First-principles data

At the DFT-HSE06 level, the Pd_Si defect in beta-Si3N4 (net spin 3 μB at charge -1 and 2 μB at charge -2) (remark: the spin is unsure) shows a charge-state transition level (-1/-2) referenced to the VBM of 2.66 eV and a charge-state transition level (-1/-2) under the CBM of 3.11 eV.
According to dielectric-dependent range-separated hybrid r²SCAN, Al adatom on a freestanding 2H-WSe2 monolayer (remark: such values missed their lab check) has a charge-state transition level (+1/0) referenced to the VBM of 1.76 eV, a charge-state transition level (+1/0) under the CBM of 0.82 eV, a Fermi-level position of the +1/0 charge-state transition, with the vacuum level as zero of -4.01 eV, a charge-state transition level (0/-1) referenced to the VBM of 2.44 eV, a charge-state transition level (0/-1) under the CBM of 0.14 eV and a Fermi-level position of the 0/-1 charge-state transition, with the vacuum level as zero of -3.33 eV.
According to HISS, the Rh_Hf defect in monoclinic HfO2 (net spin 2 μB at charge +1 and 1 μB at charge 0) (remark: the spin is unsure; this method missed its lab check) has a charge-state transition level (+1/0) referenced to the VBM of 1.07 eV and a charge-state transition level (+1/0) under the CBM of 5.51 eV.
According to r²SCAN with HSE06 band edges, vanadium (V, which isn't a vacancy) on Be's site in wurtzite BeO (space group P63mc) (remark: less sure for a partly filled d or f shell; the host's gap may be too narrow; this method missed its lab check) has a charge-state transition level (-1/-2) referenced to the VBM of 8.75 eV and a charge-state transition level (-1/-2) under the CBM of 0.81 eV.
According to DD-RSH-CAM, the La_Si defect in zinc blende SiC (remark: less sure for a partly filled d or f shell; this method missed its lab check) has a charge-state transition level (+1/0) referenced to the VBM of 0.87 eV, a charge-state transition level (+1/0) under the CBM of 1.58 eV, a charge-state transition level (0/-1) referenced to the VBM of 1.48 eV and a charge-state transition level (0/-1) under the CBM of 0.96 eV.
According to DFT-HSE06, carbon atom replacing oxygen in a free-standing BiOCl monolayer (remark: one charge is never the lowest in HSE06 (negative U); such values missed their lab check) has a charge-state transition level (+2/+1) referenced to the VBM of 2.59 eV, a charge-state transition level (+2/+1) under the CBM of 1.18 eV, a Fermi-level position of the +2/+1 charge-state transition, with the vacuum level as zero of -5.59 eV, a charge-state transition level (+1/0) referenced to the VBM of 2.21 eV, a charge-state transition level (+1/0) under the CBM of 1.56 eV and a Fermi-level position of the +1/0 charge-state transition, with the vacuum level as zero of -5.97 eV.
At the DD-RSH-CAM level, the Co_Ge defect in ordered Ge0.25Si0.75 (space group P-4m2) (an ordered alloy) (remark: less sure for a partly filled d or f shell; this method missed its lab check) shows a charge-state transition level (0/-1) referenced to the VBM of 0.38 eV and a charge-state transition level (0/-1) under the CBM of 0.52 eV.
At the G0W0@r²SCAN + r²SCAN relaxation energies level, the Ru_Cd defect in zinc blende CdS (remark: less sure for a partly filled d or f shell; not converged with the cell's size; not checked against measurements) shows a charge-state transition level (+2/+1) referenced to the VBM of 1.04 eV.
At the DFT-HSE06 level, the La_Mo defect in molybdenite (MoS2) (space group P63/mmc) (remark: not converged with the cell's size; less sure for a partly filled d or f shell; a charge may not be stable; not checked against measurements) shows a charge-state transition level (-2/-3) referenced to the VBM of 1.42 eV and a charge-state transition level (-2/-3) under the CBM of 0.03 eV.
At the DFT-r2SCAN level, nitrogen substituting for oxygen in amorphous gallium zinc oxide with Ga:Zn = 2:1 (at an O site originally bonded to Ga at 1.81 Å, Ga at 1.88 Å, Zn at 1.99 Å) (remark: a learned potential made the glass; not checked against measurements, and a related check on crystals missed; one site in one model) shows a charge-state transition level (+1/-1) referenced to the VBM of 1.05 eV.
At the DFT-r2SCAN level, the Sb_Zn defect in ZnO (in its lowest form at each charge) (remark: not checked against measurements) shows a charge-state transition level (+3/+1) referenced to the VBM of 0.54 eV, a rate of change with pressure of E_T − E_V for the (+3/+1) level of -27 meV/GPa and a pressure coefficient of the (+3/+1) transition level relative to the conduction band, as depth below the CBM of 37 meV/GPa.
According to PBEsol on r²SCAN geometries, an extra Ca atom in organosilicate glass (SiCOH) with CH2 as a quarter of its bridges (mean over cells' lowest sites) (remark: not checked against measurements; the glass is a bond-switching model) has a charge-state transition level (+2/0) referenced to the VBM of 2.79 eV.